CH2C(CH)CH2 adsorbed on the Ru(10-11) surface by optB88-vdW//rev-vdW-DF2 (remark: the same calculation in rev-vdW-DF2 missed its lab check) => formation energy (against CH4(g) and H2(g)) 2.68 eV
O interstitial near the amorphous Al2O3/amorphous InGaZnO4 interface, distance to interface 1 = 2.3 Å, in a-InGaZnO4, CN(O) = 2 at q = +2, CN(Ga) = 2 and CN(Zn) = 1 at q = -2, EF - E_VBM(a-InGaZnO4) = 0, μ referenced to O2 molecules by r2SCAN (remark: one site in one model; not checked against measurements) => formation energy (charge +1) 0.61 eV